Computed values

Formula & Space group & System & Theory & Remark & Result \\
\hline
3R-tungsten disulphide & - & [1$\bar{1}$00]–[11$\bar{2}$0] shear strain: +4.5% & PET-OMat-S+D3(BJ) (machine-learned potential) & - & energy relative to the unstrained structure 10.47 meV per atom; shearing stress 4.247 GPa \\
Na$_2$HgSe$_2$ & I4/mmm & (001)-plane biaxial strain: -0.8% & r2SCAN meta-GGA & - & energy relative to the unstrained structure 0.624 meV per atom; direction-averaged in-plane stress σ$_{ip}$ (positive for tension) -0.434 GPa \\
BaCa$_2$P$_2$ & P$\bar{3}$m1 & +3% uniaxial deformation along [11$\bar{2}$0] & MACE-MPA-0 (machine-learned potential) & - & energy relative to the unstrained structure 4.199 meV per atom; tension-positive uniaxial stress 1.479 GPa \\
Na$_2$LiInBr$_2$Cl$_4$ & P1 & -1.6% uniaxial deformation along [100] & PET-OMat-S (machine-learned potential) & - & energy relative to the unstrained structure 0.616 meV per atom; tension-positive uniaxial stress -0.444 GPa \\
9R-BaRuO3 & R-3m & +1.8% shear strain between [1-100] and [11-20] & PET-OMat-S (machine-learned potential) & - & energy relative to the unstrained structure 0.634 meV per atom; shearing stress 0.816 GPa \\
Rb$_2$CdF$_4$ & I4/mmm & (001)-plane biaxial strain: +1.6% & r2SCAN+D3(BJ)-ATM & - & energy relative to the unstrained structure 2.614 meV per atom; direction-averaged in-plane stress σ$_{ip}$ (positive for tension) 1.312 GPa \\
cubic cadmium peroxide & Pa$\bar{3}$ & (110)-plane biaxial strain: -3.6% & r2SCAN meta-GGA & - & energy relative to the unstrained structure 16.48 meV per atom; direction-averaged in-plane stress σ$_{ip}$ (positive for tension) -5.822 GPa \\
BaSiO3 & R-3m & +2.4% biaxial strain in the (11-20) plane & DFT (PBEsol) & - & energy relative to the unstrained structure 13.69 meV per atom; direction-averaged in-plane stress σ$_{ip}$ (positive for tension) 7.482 GPa \\
Mg$_8$Cu$_2$AlZn & P422 & +0.5% uniaxial deformation along [001] & SevenNet-l3i5 (machine-learned potential) & - & energy relative to the unstrained structure 0.094 meV per atom; tension-positive uniaxial stress 0.307 GPa \\
Sr$_2$ScNbO$_6$ & C2/m & [001]–[010] shear strain: +3.6% & r2SCAN meta-GGA & - & energy relative to the unstrained structure 2.347 meV per atom; shearing stress 1.949 GPa \\
wolframite-type magnesium tungsten oxide & P2/c & (001)-plane biaxial strain: +0.8% & r2SCAN meta-GGA & - & energy relative to the unstrained structure 1.127 meV per atom; direction-averaged in-plane stress σ$_{ip}$ (positive for tension) 2.039 GPa \\
stannite Cu2CdGeSe4 & I-42m & -1.2% biaxial strain in the (001) plane & DFT (PBEsol) & - & energy relative to the unstrained structure 1.428 meV per atom; direction-averaged in-plane stress σ$_{ip}$ (positive for tension) -0.856 GPa \\
Mg2HgZn2Te5 & R3m & +2.25% shear strain between [0001] and [11-20] & r2SCAN+D4 & - & energy relative to the unstrained structure 0.677 meV per atom; shearing stress 0.305 GPa \\
GeSi$_2$ & P$\bar{3}$m1 & (0001)-plane biaxial strain: +1.5% & DFT (PBEsol) & - & energy relative to the unstrained structure 5.665 meV per atom; direction-averaged in-plane stress σ$_{ip}$ (positive for tension) 2.900 GPa \\
strontium stannate & Cmcm & -1.6% uniaxial deformation along [100] & r2SCAN meta-GGA & - & energy relative to the unstrained structure 3.355 meV per atom; tension-positive uniaxial stress -5.120 GPa \\
Ta5Rh & P4/mmm & -2% biaxial strain in the (001) plane & r2SCAN meta-GGA & doubtful & energy relative to the unstrained structure 13.18 meV per atom \\